| crystal | system | method | remark | molecular adsorption energy, E(surface + molecule) − E(surface) − E(molecule) [eV] |
|---|---|---|---|---|
| bare Ru(0001) surface | (2,4-dimethylpentadienyl)(ethylcyclopentadienyl)ruthenium adsorbed on a full inhibitor layer of acetic acid (bound by AcOH → C2H3O2* + ½ H2; 7.6 per nm²), less one molecule per cell,, 1.57 nm² cell | rev-vdW-DF2//r2SCAN+rVV10 | not checked against measurements | -0.46 |
| amorphous SiO2 with 4.1 OH per nm² | tricarbonyl(trimethylenemethane)ruthenium adsorbed on a full inhibitor layer of (tert-butyl)(dimethylamino)dimethylsilane (bound by SiMe2(tBu)(NMe2) + H* → SiC6H15* + C2H7N; 2.1 per nm²), 1.45 nm² cell | optB88-vdW//r2SCAN+rVV10 | not checked against measurements; one patch of a glass that a learned potential made; the slab has a lower form | -0.91 |
| bare W(110) surface | tetrakis(dimethylamido)hafnium adsorbed on a full inhibitor layer of trimethoxy(phenyl)silane (bound by SiPh(OMe)3 → SiC9H13O3* + ½ H2; 1.3 per nm²), 1.48 nm² cell | r2SCAN+rVV10 | not checked against measurements | -1.09 |
| hydroxylated m-ZrO2(-111) slab carrying 4.5 bridging OH per nm² | MoO2Cl2 adsorbed on a full inhibitor layer of acetic acid (bound by AcOH + OH* → C2H3O2* + H2O; 4.5 per nm²), 1.33 nm² cell | r2SCAN+rVV10 | not checked against measurements; includes a rearrangement of the surface | -1.90 |
| a-Si3N4 with 4.3 NH2/nm² and 4.3 NH/nm² | methoxo(methyl)bis(methylcyclopentadienyl)hafnium adsorbed, 1.16 nm² cell | r2SCAN+rVV10 | not checked against measurements; one patch of a glass that a learned potential made; the slab has a lower form | -1.04 |
| OH-covered Cu2O(100) (5.6 bridging OH per nm²), a model for native Cu oxide | MoCl5 adsorbed on a full inhibitor layer of bis(dimethylamino)dimethylsilane (bound by SiMe2(NMe2)2 + H* → SiC4H12N* + C2H7N; 1.4 per nm²), 1.43 nm² cell | HSE06-D3(BJ)//r2SCAN+rVV10 | not checked against measurements; its electronic state is in doubt | -2.14 |
| AlN(0001) with 0.75 ML NH2 + 0.25 ML NH3 on the surface Al atoms | tetrakis(dimethylamido)molybdenum adsorbed, 1.00 nm² cell | rev-vdW-DF2//r2SCAN+rVV10 | not checked against measurements; the polar slab has an unscreened field | -0.57 |
| bare Pt(111) surface | tetrakis(dimethylamido)hafnium adsorbed on a full inhibitor layer of trimethoxy(propyl)silane (bound by Si(nPr)(OMe)3 → SiC6H15O3* + ½ H2; 1.8 per nm²), less one molecule per cell,, 1.67 nm² cell | r2SCAN+rVV10 | not checked against measurements | -3.52 |
| amorphous Al2O3 with 7.2×10¹⁴ OH/cm² | dichlorobis(cyclopentadienyl)hafnium adsorbed, 1.11 nm² cell | r2SCAN+rVV10 | not checked against measurements; one patch of a glass that a learned potential made; the slab has a lower form | -1.39 |
| bare (100) face of TiN | diethylzinc adsorbed, 1.16 nm² cell | optB88-vdW//r2SCAN+rVV10 | not checked against measurements | -1.04 |
| bare Cu(110) | (dimethylamino)trimethylsilane adsorbed, 1.08 nm² cell | RPBE//r2SCAN+rVV10 | not checked against measurements | 0.55 |
| unpassivated (010)-oriented NiSi (Pnma axes, with b the smallest lattice constant) | MoOCl4 adsorbed, 1.13 nm² cell | optB88-vdW//r2SCAN+rVV10 | not checked against measurements; the slab has a lower form | -3.72 |
| amorphous Ta2O5 with 4.7×10¹⁴ OH/cm² | (2,4-dimethylpentadienyl)(ethylcyclopentadienyl)ruthenium adsorbed, 1.27 nm² cell | optB88-vdW//r2SCAN+rVV10 | not checked against measurements; one patch of a glass that a learned potential made; the slab has a lower form | -1.60 |
| bare Mo(110) surface | CF3COOH adsorbed, 1.12 nm² cell | optB88-vdW//r2SCAN+rVV10 | not checked against measurements | -2.17 |
| a-MoO3 with 4.1 OH/nm² (Mo native oxide model) | HfCl4 adsorbed on a full inhibitor layer of 3-hexyne (bound by hexyne + H* → C6H11*; 2.7 per nm²), 1.46 nm² cell | rev-vdW-DF2//r2SCAN+rVV10 | not checked against measurements; one patch of a glass that a learned potential made | -0.79 |
| amorphous HfO2 with 6.7×10¹⁴ OH/cm² | butylamine adsorbed, 1.19 nm² cell | ωB97M-V//r2SCAN+rVV10 | not checked against measurements; one patch of a glass that a learned potential made | -1.57 |
| 4H-SiC(0001), with one H on each top Si atom | MoOCl4 adsorbed, 0.98 nm² cell | optB88-vdW//r2SCAN+rVV10 | not checked against measurements; an electron probably moves on adsorption; on the hexagonally stacked one of this polytype's two terraces | -0.54 |
| hydroxylated rutile SnO2(110), with 4.7 terminal OH and 4.7 bridging OH per nm² | butanethiol adsorbed, 1.29 nm² cell | optB88-vdW//r2SCAN+rVV10 | not checked against measurements; sensitive to the slab's thickness | -0.80 |